formula	space group	functional	remark	result
SrCa2N2	P-3m1	DFT-PBEsol	-	C<sub>13</sub> 52.70 GPa; C<sub>33</sub> 74.39 GPa; C<sub>44</sub> 49.40 GPa; ν<sub>VRH</sub> 0.308; polycrystalline longitudinal sound velocity 5.521 km/s; v<sub>t</sub> (polycrystal) 2.906 km/s
BaIrSnO6	P312	DFT-PBEsol	not the ground state	C<sub>13</sub> 53.89 GPa; C<sub>33</sub> 93.12 GPa; C<sub>44</sub> 32.56 GPa; maximum site-projected spin moment 1.112 μB; ν<sub>VRH</sub> 0.330; polycrystalline longitudinal sound velocity 4.553 km/s
Sc<sub>4</sub>In<sub>3</sub>N<sub>7</sub>	R3m, #160	DFT-PBEsol	-	C<sub>13</sub> 100.8 GPa; C<sub>33</sub> 379.3 GPa; C<sub>44</sub> 103.3 GPa; ν<sub>VRH</sub> 0.243; polycrystalline longitudinal sound velocity 7.597 km/s; v<sub>t</sub> (polycrystal) 4.424 km/s
Rb2KI3	P-3m1	DFT-PBEsol	-	C<sub>13</sub> 9.42 GPa; C<sub>33</sub> 15.46 GPa; C<sub>44</sub> 9.32 GPa; ν<sub>VRH</sub> 0.291; polycrystalline longitudinal sound velocity 2.314 km/s; v<sub>t</sub> (polycrystal) 1.256 km/s
SrHOBr	P6<sub>3</sub>mc, #186	HSEsol+SOC	-	C<sub>13</sub> 20.42 GPa; C<sub>33</sub> 63.98 GPa; C<sub>44</sub> 11.19 GPa; ν<sub>VRH</sub> 0.316; polycrystalline longitudinal sound velocity 3.888 km/s; v<sub>t</sub> (polycrystal) 2.015 km/s
ZnScS<sub>2</sub>	R-3m, #166	DFT-PBEsol	-	C<sub>13</sub> 43.40 GPa; C<sub>33</sub> 169.4 GPa; C<sub>44</sub> 39.53 GPa; Drude ħω_p (rms average over x, y and z) 3.165 eV; in-plane Drude plasma frequency 2.984 eV; intraband plasma frequency ω<sub>p</sub> (E ∥ c) 3.498 eV
Hf4Pt3NiGe4	R3m	DFT-PBEsol	-	C<sub>13</sub> 106.2 GPa; C<sub>33</sub> 274.2 GPa; C<sub>44</sub> 64.24 GPa; ν<sub>VRH</sub> 0.313; polycrystalline longitudinal sound velocity 4.508 km/s; v<sub>t</sub> (polycrystal) 2.350 km/s
MgAg<sub>2</sub>SiTe<sub>4</sub>	I-42m, #121	DFT-PBEsol	-	C<sub>13</sub> 40.14 GPa; C<sub>33</sub> 55.86 GPa; C<sub>44</sub> 19.28 GPa; ν<sub>VRH</sub> 0.364; polycrystalline longitudinal sound velocity 3.495 km/s; v<sub>t</sub> (polycrystal) 1.617 km/s
Lu<sub>2</sub>NS	R3m, #160	DFT-PBEsol	-	C<sub>13</sub> 72.01 GPa; C<sub>33</sub> 291.9 GPa; C<sub>44</sub> 102.7 GPa; Drude ħω_p (rms average over x, y and z) 3.643 eV; in-plane Drude plasma frequency 4.244 eV; intraband plasma frequency ω<sub>p</sub> (E ∥ c) 1.949 eV
LaLuCu2O2Te2	P4mm	DFT-PBEsol	-	C<sub>13</sub> 56.70 GPa; C<sub>33</sub> 96.51 GPa; C<sub>44</sub> 12.24 GPa; ν<sub>VRH</sub> 0.357; polycrystalline longitudinal sound velocity 3.753 km/s
KRhO<sub>2</sub>	P6<sub>3</sub>/mmc, #194	DFT-PBEsol	-	C<sub>13</sub> 70.35 GPa; C<sub>33</sub> 178.8 GPa; C<sub>44</sub> 55.16 GPa; ν<sub>VRH</sub> 0.269; polycrystalline longitudinal sound velocity 6.144 km/s; v<sub>t</sub> (polycrystal) 3.454 km/s
ScAgGa	P-6m2, #187	DFT-HSE06	-	C<sub>13</sub> 51.75 GPa; C<sub>33</sub> 119.5 GPa; C<sub>44</sub> 45.21 GPa; ν<sub>VRH</sub> 0.259; polycrystalline longitudinal sound velocity 4.885 km/s; v<sub>t</sub> (polycrystal) 2.785 km/s
BaPtZn	P-6m2, #187	DFT-PBEsol	-	C<sub>13</sub> 37.75 GPa; C<sub>33</sub> 68.67 GPa; C<sub>44</sub> 23.69 GPa; Drude ħω_p (rms average over x, y and z) 3.740 eV; in-plane Drude plasma frequency 4.086 eV; intraband plasma frequency ω<sub>p</sub> (E ∥ c) 2.931 eV
BeMgSn<sub>2</sub>As<sub>4</sub>	I-4, #82	DFT-PBEsol	-	C<sub>13</sub> 44.89 GPa; C<sub>33</sub> 91.64 GPa; C<sub>44</sub> 38.19 GPa; ν<sub>VRH</sub> 0.285; polycrystalline longitudinal sound velocity 4.497 km/s; v<sub>t</sub> (polycrystal) 2.466 km/s
Ca<sub>4</sub>As<sub>2</sub>HI	R-3m, #166	PBEsol+D3	-	C<sub>13</sub> 29.76 GPa; C<sub>33</sub> 31.48 GPa; C<sub>44</sub> 31.56 GPa; ν<sub>VRH</sub> 0.274; polycrystalline longitudinal sound velocity 4.026 km/s; v<sub>t</sub> (polycrystal) 2.245 km/s
NbGe2	I4/mmm	DFT-PBEsol	-	C<sub>13</sub> 78.56 GPa; C<sub>33</sub> 336.0 GPa; C<sub>44</sub> 157.1 GPa; Drude ħω_p (rms average over x, y and z) 5.291 eV; in-plane Drude plasma frequency 5.655 eV; intraband plasma frequency ω<sub>p</sub> (E ∥ c) 4.475 eV
KNa2BiBr6	R3	DFT-PBEsol	-	C<sub>13</sub> 11.68 GPa; C<sub>33</sub> 20.47 GPa; C<sub>44</sub> 6.39 GPa; ν<sub>VRH</sub> 0.350; polycrystalline longitudinal sound velocity 2.396 km/s; v<sub>t</sub> (polycrystal) 1.152 km/s
LuSc<sub>2</sub>N	R-3m, #166	DFT-PBEsol	-	C<sub>13</sub> 34.65 GPa; C<sub>33</sub> 139.3 GPa; C<sub>44</sub> 20.37 GPa; Drude ħω_p (rms average over x, y and z) 2.558 eV; in-plane Drude plasma frequency 2.549 eV; intraband plasma frequency ω<sub>p</sub> (E ∥ c) 2.576 eV
Pd<sub>2</sub>InGa	P4/mmm, #123	HISS	-	C<sub>13</sub> 124.8 GPa; C<sub>33</sub> 182.5 GPa; C<sub>44</sub> 59.07 GPa; ν<sub>VRH</sub> 0.364; polycrystalline longitudinal sound velocity 4.411 km/s; v<sub>t</sub> (polycrystal) 2.040 km/s
LaPt<sub>2</sub>Al	R-3m, #166	DFT-PBEsol	-	C<sub>13</sub> 84.36 GPa; C<sub>33</sub> 134.1 GPa; C<sub>44</sub> 30.64 GPa; ν<sub>VRH</sub> 0.347; polycrystalline longitudinal sound velocity 3.776 km/s; v<sub>t</sub> (polycrystal) 1.826 km/s
LiIn3P2Se2	P-4m2	DFT-PBEsol	-	C<sub>13</sub> 34.67 GPa; C<sub>33</sub> 55.85 GPa; C<sub>44</sub> 23.04 GPa; ν<sub>VRH</sub> 0.305; polycrystalline longitudinal sound velocity 3.969 km/s; v<sub>t</sub> (polycrystal) 2.100 km/s
LuAuO<sub>2</sub>	P6<sub>3</sub>/mmc, #194	DFT-PBEsol	-	C<sub>13</sub> 109.8 GPa; C<sub>33</sub> 324.0 GPa; C<sub>44</sub> 9.98 GPa; ν<sub>VRH</sub> 0.391
BaLaMg2	P4/mmm	DFT-r2SCAN	-	C<sub>13</sub> 20.27 GPa; C<sub>33</sub> 30.99 GPa; C<sub>44</sub> 26.17 GPa; ν<sub>VRH</sub> 0.253; polycrystalline longitudinal sound velocity 3.433 km/s; v<sub>t</sub> (polycrystal) 1.973 km/s
MgCdZn<sub>3</sub>Se<sub>5</sub>	R3m, #160	DFT-PBEsol	-	C<sub>13</sub> 37.54 GPa; C<sub>33</sub> 104.6 GPa; C<sub>44</sub> 17.46 GPa; ν<sub>VRH</sub> 0.335; polycrystalline longitudinal sound velocity 4.141 km/s; v<sub>t</sub> (polycrystal) 2.062 km/s
Ir<sub>2</sub>NiAg<sub>2</sub>	R-3m, #166	DFT-PBEsol	-	C<sub>13</sub> 123.7 GPa; C<sub>33</sub> 330.2 GPa; C<sub>44</sub> 62.42 GPa; maximum site-projected spin moment 0.236 μB; ν<sub>VRH</sub> 0.313; polycrystalline longitudinal sound velocity 4.725 km/s
NaLiIn<sub>2</sub>Te<sub>4</sub>	I-4, #82	DFT-PBEsol	-	C<sub>13</sub> 21.79 GPa; C<sub>33</sub> 28.12 GPa; C<sub>44</sub> 10.48 GPa; ν<sub>VRH</sub> 0.370; polycrystalline longitudinal sound velocity 2.707 km/s; v<sub>t</sub> (polycrystal) 1.230 km/s
HfSnS<sub>2</sub>	R-3m, #166	DFT-PBEsol	-	C<sub>13</sub> 20.83 GPa; C<sub>33</sub> 156.2 GPa; C<sub>44</sub> 4.98 GPa; Drude ħω_p (rms average over x, y and z) 5.425 eV; in-plane Drude plasma frequency 5.987 eV; intraband plasma frequency ω<sub>p</sub> (E ∥ c) 4.072 eV
ScInN2	R3m	DFT-PBEsol	-	C<sub>13</sub> 90.63 GPa; C<sub>33</sub> 228.3 GPa; C<sub>44</sub> 35.02 GPa; ν<sub>VRH</sub> 0.354; polycrystalline longitudinal sound velocity 6.202 km/s; v<sub>t</sub> (polycrystal) 2.946 km/s
MgScAuPt	P4mm, #99	DFT-PBEsol	-	C<sub>13</sub> 95.95 GPa; C<sub>33</sub> 140.4 GPa; C<sub>44</sub> 57.17 GPa; Drude ħω_p (rms average over x, y and z) 6.420 eV; in-plane Drude plasma frequency 6.238 eV; intraband plasma frequency ω<sub>p</sub> (E ∥ c) 6.769 eV
In2Al2SbAs3	P-4m2	PBEsol+D3(BJ)-ATM	-	C<sub>13</sub> 50.67 GPa; C<sub>33</sub> 84.25 GPa; C<sub>44</sub> 35.70 GPa; ν<sub>VRH</sub> 0.303; estimated Vickers hardness (empirical correlation) 4.355 GPa; polycrystalline longitudinal sound velocity 4.509 km/s
TiSiC<sub>2</sub>	P3m1, #156	N12	-	C<sub>13</sub> 144.5 GPa; C<sub>33</sub> 190.5 GPa; C<sub>44</sub> 69.93 GPa; ν<sub>VRH</sub> 0.317; polycrystalline longitudinal sound velocity 8.825 km/s; v<sub>t</sub> (polycrystal) 4.570 km/s
RbTlSe	R3m	HSE12s+SOC	-	C<sub>13</sub> 11.97 GPa; C<sub>33</sub> 23.15 GPa; C<sub>44</sub> 9.15 GPa; ν<sub>VRH</sub> 0.295; polycrystalline longitudinal sound velocity 2.095 km/s; v<sub>t</sub> (polycrystal) 1.130 km/s